Computed values

formula & symmetry & method & ρ [g/cm³] & cohesive energy [eV atom⁻¹] & DOS at EF [per eV per atom] \\
\hline
CaLa3H2 & R3m, rhombohedral & r2SCAN & 4.34 & 3.39 & 0.512 \\